HSE06 predicts that C on Al's site next to Ga on Al's site in alpha-Al2O3 [R-3c] (charge +3, spin 1, about C1 symmetry, nucleus: Al with 6 O at 1.83 to 2.00 Å, 3.26 Å from the atom with the most spin) (remark: the isotropic part lacks core polarization) has a smallest-magnitude principal component of A(²⁷Al) of -13.6 MHz, a ²⁷Al principal hyperfine constant A_ii (middle in magnitude) of -15.1 MHz and a largest-magnitude principal value of the ²⁷Al hyperfine tensor of -15.7 MHz. HSE06 predicts that B on Al's site next to S on N's site in wurtzite AlN [P63mc] (charge 0, spin 1/2, about Cs symmetry, nucleus: Al with 4 N at 1.86 to 1.90 Å, 4.81 Å from the atom with the most spin, mean of 2 alike) (remark: this charge is never the stable one; the isotropic part lacks core polarization) has a smallest-magnitude principal component of A(²⁷Al) of 19.3 MHz, a ²⁷Al principal hyperfine constant A_ii (middle in magnitude) of 19.4 MHz and a largest-magnitude principal value of the ²⁷Al hyperfine tensor of 21.8 MHz.